Calculated properties

[HSE06 + Boltzmann transport with a constant mean free path] Zr2Ni3Si4 [Cmce], r2SCAN structure, axes a < c < b (remark: not checked against measurements): transverse ordinary magnetoresistance Δρ/ρ0 (three-axis mean, B × mean free path = 100 T·nm) = 1.7 %, transverse ordinary magnetoresistance Δρ/ρ0 (three-axis mean, B × mean free path = 1000 T·nm) = 47 %, orbital Δρ/ρ (B ∥ I, three-axis average, Bℓ = 100 T nm) = 0.70 %, orbital Δρ/ρ (B ∥ I, three-axis average, Bℓ = 1000 T nm) = 15 %